SrTaAsO6 in P312
functional: r2SCAN meta-GGA
single-axis rms displacement u_rms (Sr, 298 K): 0.091 angstrom
single-axis rms displacement u_rms (Ta, 298 K): 0.077 angstrom
single-axis rms displacement u_rms (As, 298 K): 0.068 angstrom
single-axis rms displacement u_rms (O, 298 K): 0.087 angstrom

NiPd12In3 in P4/mmm
functional: r2SCAN meta-GGA
Bader partial charge averaged over Ni sites: 0.40 e
Bader partial charge averaged over Pd sites: -0.25 e
Bader partial charge averaged over In sites: 0.85 e

Ba2LaNbO6 in C2/m, W on Nb's site, in the growth that favours it most
functional: r2SCAN with HSE06 band edges
remark: further charges may be stable
formation energy in the +1 charge state with the Fermi level at the valence band maximum: -3.40 eV
formation energy in the 0 charge state with the Fermi level at the valence band maximum: 0.32 eV
formation energy in the -1 charge state with the Fermi level at the valence band maximum: 5.04 eV

MnRhPtGa in I-4m2
functional: r2SCAN+SOC
orbital moment μL of Mn for spins parallel to the c axis: 0.032 μB
Mn orbital moment for magnetization along the a axis: 0.026 μB

Cr2FeB2 in P4/mbm
functional: r2SCAN+SOC
orbital moment μL of Fe for spins parallel to the c axis: 0.040 μB
Fe orbital moment for magnetization along the a axis: 0.039 μB

La2MnAuN in P4/mmm
functional: r2SCAN+SOC
orbital moment μL of Mn for spins parallel to the c axis: -0.021 μB
orbital moment μL of Au for spins parallel to the c axis: -0.004 μB
μ_orb of Mn (spins ∥ [110]): 0.006 μB

Ni4IrPt3 in C2/m
functional: r2SCAN+SOC
orbital contribution to the Ir magnetic moment with spins oriented along [1 0 0.53]: 0.114 μB
μ_orb of Ir (spins ∥ b): 0.159 μB

GdNb2O6 in P-1
functional: HSE06 hybrid DFT
computed minimum vertical gap between the valence and conduction bands: 1.31 eV